Calculated properties

Se4 Ti1 Zr1 in C2/m, two-dimensional structure, 2 ML
functional: rVV10
cleavage energy: 0.4 J m-2